Computed values

Crystal & Case & Method & Remark & Result \\
\hline
isolated V atom on pristine W$_{2}$N(001) (tetragonal, prototype β-Mo$_{2}$N) & - & RPBE & the same calculation in r2SCAN+rVV10 missed its lab check on metal adatoms; the adatom is metastable, as it's lower once it enters or rearranges the surface; functionals disagree on its spin; the surface is metastable, as it has a lower form & adsorption energy from the free atom (negative if bound) -3.544 eV \\
the aqueous cleavage of the W-O bond of WO2(OH)-OWO2OH (a cluster model of WO3) by HBr & 3 further explicit waters, etchant at 1 mol/L, its parts already together, a path on which the metal first binds the new group & ωB97M-V/SMD//B3LYP-D4 & this method missed its lab check; includes the metal's uptake of water; the metal may hold too few waters; forms with a further bridge, which can be much lower, were left out & electronic energy of the first transition state relative to the separated reactants (W-Br forms) -88.8 kJ/mol; electronic energy of the first intermediate relative to the separated reactants (with the bond whole and a new group other than water on the metal) -114.5 kJ/mol; electronic energy of the second transition state relative to the separated reactants (2 H transfers) -50.2 kJ/mol; electronic energy of the second intermediate relative to the separated reactants (with the bond whole and a new group other than water on the metal) -95.7 kJ/mol; electronic energy of the third transition state relative to the separated reactants (W-O breaks) -61.7 kJ/mol \\